Computed values

We ran DFT (PBE) on MgMnSe2 [P-4m2] (remark: doubtful) and found that its harmonic mean of the directional hole effective masses is 1.364 m_e.

When Mg2MnFeO6 [P4/mmm] is calculated with PET-OMat-S (machine-learned potential), the elastic stiffness c44 is 60.71 GPa.